DFT results

compound & theory & remark & result \\
\hline
CH3C(O)CHCHCHC(a) → CH3C(O)CHCCHC(a) + H(a) on the Ru(0001) facet & rev-vdW-DF2 & this method missed its lab check & transition-state energy relative to the adsorbed reactant 0.33 eV \\
decomposition of adsorbed Mo(C6H6)(CO)3 to adsorbed Mo(CO)3 and adsorbed C6H6 on the Mo(110) surface & optB88-vdW//rev-vdW-DF2 & the same calculation in rev-vdW-DF2 missed its lab check; it probably has a faster way to split; only an estimate, as no saddle converged & transition-state energy relative to the adsorbed reactant 1.02 eV; TS energy vs. gas-phase reactant -4.04 eV \\